Calculated properties

We ran DFT (LDA) on perovskite SrTiO3 with 6 Ca for Sr in 8 formula units (one quasi-random cell, stress-free, space group P42mc, pseudocubic axes a ≤ b ≤ c) (remark: not checked against measurements; the perovskite cell's tilts and polarity may come from its cation order; omits the quantum motion that keeps real SrTiO3 non-polar; includes local shifts around the defects) and found that its mean polar off-centring of titanium along the a axis is 0.000 Å, its mean Ti polar displacement along the b axis is 0.000 Å and its average polar displacement of Ti along c is 0.118 Å. We ran DFT (LDA) on a bilayer of WSSe (Se-W-S from the bottom) on WSSe (S-W-Se from the bottom) in AbA BaB stacking (sites lettered from the bottom, anions in capitals) (remark: not checked against measurements) and found that its VBM energy with the top-side vacuum level set to zero is -5.877 eV and its CBM vs. vacuum (top surface) is -4.515 eV. When a substitutional Be impurity at the Al site (BeAl) in zinc-blende aluminum arsenide is calculated with DD-RSH-CAM + a hydrogenic model with r2SCAN's band mass (remark: this method missed its lab check), the (0/-1) charge transition level above the VBM is 0.10 eV and the (0/-1) charge transition level below the CBM is 2.14 eV. When interstitial H (charge -1) in amorphous In-Ga-Zn-O (In:Ga:Zn = 1:1:2) is calculated with DFT (r2SCAN) (remark: not checked against measurements; a learned potential made the glass; without the cell's charged background, about 0.2 eV higher per unit of positive charge; with the core hole its sign may differ; some sites include a lasting rearrangement of the glass; most sites probably have a lower form), the site-averaged initial-state chemical shift of the O 1s binding energy (mean for neighbouring O atoms up to 4 Å from the defect, relative to their own defect-free values, 21 defect sites) is -0.09 eV, the initial-state O 1s core-level shift (CLS) in binding energy, averaged over O within a 4 Å radius of the defect versus the same atoms in the pristine host, lowest among 21 defect sites is -0.24 eV and the initial-state chemical shift of the O 1s binding energy (average for neighbouring O atoms up to 4 Å from the defect, relative to their own defect-free values, upper end of the range over 21 sites) is 0.10 eV. When an O atom (neighbours Ga at 1.98 Å (which has 5 O), In at 2.08 Å (4 O), In at 2.16 Å (6 O), In at 2.32 Å (7 O); 4.0 Å from the defect) at an O vacancy (charge +2; the missing O was bonded to 1 In, 2 Ga and 1 Zn; nearest metals Ga at 2.2 Å, Ga at 2.2 Å, In at 2.3 Å, Zn at 2.7 Å and In at 3.3 Å) in InGaZnO4 in the amorphous state is calculated with HSE06 ΔSCF on r2SCAN geometries (remark: not checked against measurements; a learned potential made the glass; without the cell's charged background, about 0.2 eV higher per unit of positive charge), the oxygen 1s core-level binding energy minus its mean value in the film without defects is -0.17 eV. We ran RPBE on a single Cu adatom at an A step (with a square microfacet), with Ru in every second site of its edge, of Cu(111) (remark: the added element's arrangement is assumed) and found that its energy at the lower step edge relative to the terrace is -0.723 eV. When CH3C(CH2)(CH3)N adsorbed on Mo(110) precovered with 7.1 Cl per nm² (1.12 nm² cell) is calculated with optB88-vdW//rev-vdW-DF2 (remark: the same calculation in rev-vdW-DF2 missed its lab check on clean surfaces; the layer rearranges into a higher form than its reference, and a lower one may exist), the E_form (ref. CH4(g), NH3(g), H2(g)) is 2.72 eV and the adsorption energy relative to that on the clean surface (positive = destabilized) is 1.62 eV. When an O atom (bonded to 1 W at 1.88 Å, 1 Ga at 1.94 Å and 1 Zn at 1.96 Å; bonded to the added W; 1.8 Å into the amorphous InGa3Zn2O8 from the interface) at W on Ga's site with added H (charge +4; 2.8 Å into the amorphous InGa3Zn2O8 from the interface) in a stack of amorphous Al2O3 on an amorphous InGa3Zn2O8 substrate is calculated with r2SCAN ΔSCF on HSE06 geometries (remark: atoms' shifts narrowly missed their lab check; one small model of the interface; includes a wider rearrangement of the stack; a lower structure may be missing), the O 1s core-level shift with respect to the mean binding energy in the interior of a-InGa3Zn2O8 without the defect is 2.15 eV. When the removal of one surface atom as GeBr(g) on initially bare Ge(100), with buckled dimers (p(2×2)), after adsorbing 4.7 Br per nm² (1.28 nm² cell) is calculated with RPBE//r2SCAN+rVV10 (remark: not checked against measurements; an upper bound), the removal energy of the most easily removed site found, with surface species providing any ligands is 2.84 eV. We ran DFT (r2SCAN) on Ar migration by the interstitial mechanism in TiN (Fm-3m) (at rest Ar takes a site of N and pushes that atom out, at the highest saddle for diffusion in three dimensions, Ar next to 4 N and 4 Ti, host N displaced off the lattice sites) and found that its net Bader charge of argon is -0.22 e and its argon atomic volume V from Bader partitioning is 11.6 Å³. When an O atom (bonded to 2 Ga and 1 Zn; 3.78 Å from the defect) at interstitial H (charge +1; as a hydroxyl; nearest metals Ga at 2.5 Å, Ga at 2.5 Å, Zn at 2.6 Å, Zn at 2.9 Å and Ga at 3.1 Å) in a-Ga-Zn-O (cation ratio Ga:Zn = 5:1) is calculated with DFT (r2SCAN) (remark: such values missed their lab check; a learned potential made the glass), the C_Q(¹⁷O) is 5.41 MHz and the η (EFG) is 0.16. We ran LAK on r2SCAN geometries on an In atom (bonded to 5 O and 1 H; to 6 O without the defect; 2.20 Å from the defect) at an O vacancy holding one H (charge +1; as H on metal; the missing O was bonded to 3 In; nearest metals In at 2.1 Å, In at 2.3 Å, In at 3.1 Å, In at 3.7 Å and In at 3.9 Å) in amorphous In2O3 (remark: such values missed their lab check, which had only other elements; a learned potential made the glass; includes a lasting rearrangement of the glass; the sign means little, as η is near 1) and found that its ¹¹⁵In NQCC (C_Q) is -164 MHz.